DFT results

PtHf3S8, neutral point defect V(Hf) (site 1 of 2) in a sheet, 36-atom cell, from the pure elements by PET-OMat-S (machine-learned potential) → defect formation enthalpy ΔHf 8.56 eV
AlCuRhTi [F-43m], neutral point defect V(Ti), 32-atom cell, from the pure elements by r²SCAN → defect formation enthalpy ΔHf 2.06 eV